crystal, space group, case, theory, remark, result
GeSe2O6, P2_1/c, "+1% biaxial strain in the (100) plane, other dimensions held", r²SCAN, without LO-TO splitting, maximum zone-center phonon frequency (no LO-TO splitting) 857 1/cm
potassium copper sulfide (KCuS), Cmcm, -, WC, -, cell volume per atom 21.3 Å³ per atom
ZnTeO4, P2/c, at 4 GPa, PET-OMat-S+D3(BJ) (machine-learned potential), without LO-TO splitting, maximum zone-center phonon frequency (no LO-TO splitting) 771 1/cm
yttrium cobalt nickel boride (YCo2NiB), P4/mmm, -, BLYP, -, electronic density of states near the Fermi level (within about 0.2 eV) 0.230 states/eV per atom
Ag2SbAlSe4, I-4, -, r2SCAN+D3(BJ)-ATM, -, calculated minimum direct band gap 1.482 eV
intermetallic SrNiAuCd, R3m, +4.5% biaxial strain in the (11-20) plane, HISS, doubtful, elastic strain energy 20.21 meV per atom
BaCaIrAgN, Imma, -0.5% biaxial strain in the (001) plane, HSE06, -, calculated bandgap energy 0.00 eV
CdSnZn2Te4, C2/m, +3% biaxial strain in the (010) plane, HSE06, -, calculated bandgap energy 0.00 eV